crystal & case & method & remark & thermodynamically stable charge state with E_F at the valence band maximum of amorphous InGa₃Zn₂O₈ [e] & stable charge q with the Fermi energy at the amorphous InGa₃Zn₂O₈ conduction-band edge [e] \\
\hline
W replacing Ga, plus added H, near the interface of an amorphous Al₂O₃ layer on amorphous InGa₃Zn₂O₈ & within non-crystalline InGa₃Zn₂O₈, 6.4 Å from interface no. 1 & HSE06 & one site in one model; shallow levels aren't counted; includes a wider rearrangement of the stack & 4 & 3 \\